The band of the Hf-O stretch of OH bonded to Hf (one mode per cell) at the reacting site after the step Hf-O-H* + AlMe3 → Hf-O-AlMe2* + CH4 (earlier: HfCl4 binds at O-H and loses Cl as HCl, then H2O replaces the grafted group's Cl with OH, releasing HCl (three times)) on α-cristobalite SiO₂(101) slab bearing 4.9 single silanols (≡Si-OH) per square nanometer of surface (1.6 nm² surface cell) was studied in rev-vdW-DF2 (remark: the product may have lower forms), where its average bond length for the stretching mode equals 1.988 angstrom.